Within PET-OMat-S (machine-learned potential), AlGa4Sb3Se3 (Pmm2) is found to have a transverse acoustic velocity vT in polycrystalline form of 2.038 km s⁻¹ and a Debye temperature (elastic) of 217.8 K.